Calculated properties

Formula, Space group, System, Functional, Remark, γ_surf [J/m²]
Rh3W, I4/mmm, "(100) surface plane, 7.6 Å thin film", hybrid DFT (HSE06), doubtful: it includes the strain energy of another functional's geometry, 2.91
Cu2GeHgS3Te, Cm, "(010) surface plane, 7.9 Å thin film", hybrid DFT (HSE06), -, 0.27
Al3BNP3, Cm, "(010) surface plane, 8.7 Å thin film", DFT-PBEsol, -, 0.60
Al2La3Mg, P-3m1, "(11-20) surface plane, 8.0 Å thin film", DFT-PBEsol, -, 0.98
BC2LaY, I4mm, "(100) surface plane, 11.2 Å thin film", BEEF-vdW, doubtful: it includes the strain energy of another functional's geometry, 1.37
Al2CuSc3, P4/mmm, "(101) surface plane, 6.1 Å thin film", DFT-PBEsol, -, 1.58
Cu2V, P6/mmm, "(10-10) surface plane, 14.3 Å thin film", WC, doubtful: it includes the strain energy of another functional's geometry, 2.63
CoSc2Si2, P4/mbm, "(100) surface plane, 9.1 Å thin film", r2SCAN+rVV10, -, 2.04
Al5Mn2V, I4/mmm, "(100) surface plane, 9.5 Å thin film", DFT-PBEsol, -, 1.98
As2Ga3Sb, Cmc21, "(110) surface plane, 4.0 Å thin film", hybrid DFT (HSE06), -, 0.43
CuAl2Se3I, Cm, "(010) surface, 9.7 Å film", r2SCAN+D3(BJ)-ATM, -, 0.61
VW2GeSi5, Fmm2, "(010) surface, 20.4 Å film", SG4, doubtful: it includes the strain energy of another functional's geometry, 2.73
PdAu3In2, C2/m, "(100) surface, 12.0 Å film", DFT-PBEsol, -, 1.12
PdTa5, Cmmm, "(010) surface plane, 20.2 Å thin film", PET-MAD-S 1.6 (machine-learned potential), -, 2.97
CuPt3, R-3m, "(10-10) surface plane, 4.7 Å thin film", N12, doubtful: it includes the strain energy of another functional's geometry, 1.92
C2HfTi2, R-3m, "(11-20) surface plane, 4.7 Å thin film", DFT (r2SCAN), -, 2.99
Cs2PdAuO4, Amm2, "(010) surface, 10.4 Å film", BLYP, doubtful: it includes the strain energy of another functional's geometry, 0.15
CuOPTh, P4/nmm, "(100) surface plane, 11.6 Å thin film", DFT-PBEsol, -, 1.57
Ni3Ru5, P3m1, "(11-20) surface plane, 6.6 Å thin film", DFT (r2SCAN), -, 3.06
CaHfLa2O6, P21/c, "(010) surface plane, 6.0 Å thin film", hybrid DFT (HSE06), -, 1.03
N2YZr, P4/mmm, "(110) surface plane, 7.0 Å thin film", hybrid DFT (HSE06), doubtful: it includes the strain energy of another functional's geometry, 1.23
Sc5S2, C2/c, "(001) surface, 6.2 Å film", r2SCAN+D3(BJ)-ATM, doubtful: it includes the strain energy of another functional's geometry, 1.45
CoNi2, I41/amd, "(001) surface plane, 15.5 Å thin film", MEAM (force field), -, 1.99
TaPd5Al4, P4/mmm, "(101) surface, 5.8 Å film", PET-OMat-S (machine-learned potential), -, 1.62
ordered Mg0.5Zn0.5O, Pna21, "(100) surface plane, 5.7 Å thin film", PBEsol+D3, doubtful: it includes the strain energy of another functional's geometry, 1.55
AlIn8, I4/mmm, "(100) surface plane, 5.1 Å thin film", DFT (LDA), doubtful: it includes the strain energy of another functional's geometry, 0.65
O2Y, C2/m, "(010) surface plane, 3.7 Å thin film", hybrid DFT (HSE06), -, 1.23
InZr5, Cmmm, "(010) surface plane, 20.4 Å thin film", MACE-MPA-0 (machine-learned potential), -, 1.56
V8W, I4/mmm, "(101) surface, 11.3 Å film", MACE-MPA-0 (machine-learned potential), -, 2.81
BaCaSi, Pnma, "(100) surface, 8.4 Å film", DFT (r2SCAN), -, 0.92
CaNO2Ta, I4/mcm, "(100) surface plane, 5.4 Å thin film", MACE-MPA-0 (machine-learned potential), -, 0.91
NSc3Zn, R-3c, "(10-10) surface plane, 7.1 Å thin film", DFT-PBEsol, -, 1.88